bare Ir(111) slab, surface Ir atom (bonded to H and 9 Ir; level with the adsorbate-free surface's top heavy atom; one of 5 alike) beside reacted H2Se (split into Se (on Ir) and 2 × H (on Ir)), coverage 0.98 per nm² by r2SCAN on r2SCAN+rVV10 geometries (remark: other products may be lower) => initial-state Bader charge of Ir (no core hole) -0.03 e, Bader atomic charge q(Ir) in the core-hole final state, hole charge counted -0.18 e, CLS_max − CLS_min for Ir 4f7/2 over like atoms (initial state) 0.10 eV